DFT results

Formula, System, Functional, Remark, Result
vanadium–xenon neutral-atom pair in isolation, "lowest electronic state found, unrestricted calculation", scalar-relativistic LDA, unlike r2SCAN's, net number of unpaired spins (0.7 Å apart) 1
fluorine–cadmium neutral-atom pair in isolation, "lowest electronic state found, unrestricted calculation", scalar-relativistic r2SCAN, -, net number of unpaired spins (1.8 Å apart) 1
an isolated pair of neutral Sn and W atoms, "lowest electronic state found, spin-unrestricted", scalar-relativistic r2SCAN, -, net number of unpaired spins (0.4 Å apart) 4; net number of unpaired spins (0.45 Å apart) 2; net number of unpaired spins (0.6 Å apart) 0.00; net number of unpaired spins (0.7 Å apart) 0.00; net number of unpaired spins (0.8 Å apart) 0.00; net number of unpaired spins (0.9 Å apart) 0.00
thallium–bismuth neutral-atom pair in isolation, "lowest electronic state found, unrestricted calculation", scalar-relativistic PBE0, unlike r2SCAN's, net number of unpaired spins (0.45 Å apart) 2; net number of unpaired spins (2.2 Å apart) 0.00
an isolated pair of neutral Rb and In atoms, "lowest electronic state found, spin-unrestricted", scalar-relativistic LDA, unlike r2SCAN's, net number of unpaired spins (0.5 Å apart) 2
carbon–chlorine neutral-atom pair in isolation, "lowest electronic state found, unrestricted calculation", scalar-relativistic r2SCAN, -, net number of unpaired spins (0.1 Å apart) 3; net number of unpaired spins (0.125 Å apart) 3; net number of unpaired spins (0.15 Å apart) 3; net number of unpaired spins (0.2 Å apart) 3; net number of unpaired spins (0.25 Å apart) 1; net number of unpaired spins (0.3 Å apart) 1
chromium–tantalum neutral-atom pair in isolation, "lowest electronic state found, unrestricted calculation", scalar-relativistic r2SCAN, -, net number of unpaired spins (1.3 Å apart) 1; net number of unpaired spins (1.4 Å apart) 1; net number of unpaired spins (1.5 Å apart) 1
beryllium–rhenium neutral-atom pair in isolation, "lowest electronic state found, unrestricted calculation", scalar-relativistic Hartree-Fock, unlike r2SCAN's, net number of unpaired spins (0.9 Å apart) 3; net number of unpaired spins (1 Å apart) 3